With r2SCAN, we obtain for AuAsF6 in #15 a calculated ∂Eg/∂(ln V) of 2.37 eV and a calculated direct band gap deformation potential ∂Eg,dir/∂ln V of 2.05 eV.
With r2SCAN+U, we obtain for Sr4Mn3O8Cl2 in #139 a calculated ∂Eg/∂(ln V) of -0.40 eV and a d ln μ/d ln V of the magnetic moment μ of 0.11.
With r2SCAN, we obtain for CoInTiS3 in P21/m a calculated ∂Eg/∂(ln V) of 0.30 eV, a calculated direct band gap deformation potential ∂Eg,dir/∂ln V of 0.28 eV and a d ln μ/d ln V of the magnetic moment μ of 0.34.
Calculations on BiZnO2F in #99 with r2SCAN yield a calculated ∂Eg/∂(ln V) of 2.59 eV and a calculated direct band gap deformation potential ∂Eg,dir/∂ln V of 0.74 eV.